Cu₂Ga₂SO₃ (Cm) | DFT (r2SCAN) | enthalpy of formation -1.11 eV per atom
Cs4Na4PoTe3 (I4mm) | r2SCAN+rVV10 | enthalpy of formation -1.21 eV per atom
Y₃PdAl₅ (P-62m) | hybrid DFT (HSE06) | density of states within about 0.2 eV of the Fermi energy 0.243 states/eV per atom
Sn3As2Se3S3 (P1) | DFT-PBEsol | max. Γ phonon freq. (computed cell) 332.9 cm-1 | mixing energy relative to Sn₃As₂S₆ and Sn₃As₂Se₆ in the P-3 structure -0.299 meV per atom
tetragonal WO3 (P4/ncc), -3% uniaxial strain along [110] | DFT (r2SCAN) | lowest zone-centre optic mode frequency (negative when imaginary) -119.8 cm-1
KAlS₂ (Ama2) | DFT (LDA) | average electron effective mass 0.35 mₑ
rutile RuO₂ | HSE12s | calculated bandgap 0.00 eV; vs measured: band gap 0 eV (rutile, metallic, no gap)
Pd2AgZn (Fm-3m), at 8 GPa | PET-OMAD-S (machine-learned potential) | lowest zone-centre optic mode frequency (negative when imaginary) 163.9 cm-1